{"compound": "AbC CbA-stacked HfSSe/ZrS₂ heterobilayer with HfSSe on top, ordered S-Hf-Se from the bottom", "system": "sites lettered from the bottom, anions in capitals, strained to a common lattice", "method": "LDA", "remark": "not checked against measurements", "stacking energy with respect to AbC AcB [meV per unit cell]": 47.11, "interlayer distance between facing atomic planes [Å]": 3.332, "electrostatic potential difference (vacuum above minus vacuum below) [mV]": 9.7}
{"compound": "a bilayer of ZrSSe (Se-Zr-S from the bottom) on ZrSSe (S-Zr-Se from the bottom) in AbC CbA stacking", "system": "sites lettered from the bottom, anions in capitals", "method": "LDA", "remark": "not checked against measurements", "stacking energy with respect to AbC AcB [meV per unit cell]": 66.86, "interlayer distance between facing atomic planes [Å]": 3.480}
{"compound": "an antiparallel bilayer of CdI2-type ZnBr2 on PtSe2 in AbC BaC stacking", "system": "sites lettered from the bottom, anions in capitals, strained to a common lattice", "method": "rev-vdW-DF2", "remark": "not checked against measurements; sensitive to the choice of valence shells", "stacking energy with respect to AbC AcB [meV per unit cell]": -2.85, "interlayer distance between facing atomic planes [Å]": 3.182}
{"compound": "SnSSe/ZrSe₂ heterobilayer (top/bottom) in AbC/BaC stacking, upper layer S-Sn-Se bottom to top", "system": "sites lettered from the bottom, anions in capitals, strained to a common lattice", "method": "optB86b-vdW", "remark": "not checked against measurements; sensitive to the choice of valence shells", "stacking energy with respect to AbC AcB [meV per unit cell]": 10.91, "interlayer distance between facing atomic planes [Å]": 3.015}
{"compound": "antiparallel MgBr₂/SnSe₂ heterobilayer (MgBr₂ on top) in AbC CbA stacking", "system": "sites lettered from the bottom, anions in capitals, strained to a common lattice", "method": "HSE06-D3(BJ) on r2SCAN+rVV10 geometries", "remark": "not checked against measurements; sensitive to the layer spacing, which this method didn't relax", "stacking energy with respect to AbC AcB [meV per unit cell]": 86.32}